Simulation summary

Mg3ZnSi2S8 in R-3m, No. 166 by HSE (remark: doubtful: it includes the strain energy of another functional's geometry) => energy of mixing from Mg2SiS4 and Zn2SiS4 in the Fd-3m structure 1.534 meV/atom